Calculated properties

Task: estimate the HISS result for rhombohedral InNiO$_{3}$ (11$\bar{2}$0) (R3c, rhombohedral) (t$_{film}$ = 5.2 Å).
Answer: ionization potential (IP) 8.09 eV

Q: What does HSE give for tetragonal ZnTe (100) (P4$_{2}$/mnm, tetragonal) (t$_{film}$ = 11.1 Å)?
A: The ionization potential (IP) is 5.84 eV.
Measurements on ZnTe (F-43m) find an ionisation energy of 5.79 eV.